Simulation summary

When Li$_2$AgAsSeS$_3$ (Cm) is calculated with HSE12, the computed lowest direct band-gap energy E$_{dir}$ is 3.129 eV. We ran HSE06 hybrid DFT on MgCd5S3Te3 (P3m1) and found that its computed lowest direct band-gap energy E$_{dir}$ is 0.970 eV.